W3TaB4 in Imm2, No. 44
functional: r²SCAN
rigidity modulus: 221 GPa
modulus of elasticity in tension: 545 GPa

TlCdSbS3 in Pmn21
functional: r²SCAN
rigidity modulus: 8 GPa
modulus of elasticity in tension: 22 GPa

CaP3NOF18 in P1
functional: r2SCAN+rVV10
rigidity modulus: 6 GPa
modulus of elasticity in tension: 15 GPa

Ca2C12HF in P-6m2, No. 187
functional: r²SCAN
rigidity modulus: 89 GPa
modulus of elasticity in tension: 221 GPa

InSiPS in P6_3mc, No. 186
functional: r2SCAN+rVV10
rigidity modulus: 22 GPa
modulus of elasticity in tension: 55 GPa

YLu2 in P6/mmm, No. 191
functional: r²SCAN
rigidity modulus: 29 GPa
modulus of elasticity in tension: 70 GPa

Bi7BaRb6O21 in R-3, No. 148
functional: r²SCAN
rigidity modulus: 84 GPa
modulus of elasticity in tension: 201 GPa

VRu2Si in P4/mmm, No. 123
functional: r²SCAN
rigidity modulus: 138 GPa
modulus of elasticity in tension: 355 GPa

NbInBr6 in P312, No. 149
functional: r2SCAN+rVV10
rigidity modulus: 7 GPa
modulus of elasticity in tension: 17 GPa

ScTbSe2 in C2/m, No. 12
functional: r²SCAN
rigidity modulus: 39 GPa
modulus of elasticity in tension: 103 GPa

CuTa2O6 in Pbcn
functional: r2SCAN+U
rigidity modulus: 73 GPa
modulus of elasticity in tension: 189 GPa

In2S3 in R-3m, No. 166
functional: r²SCAN
rigidity modulus: 16 GPa
modulus of elasticity in tension: 40 GPa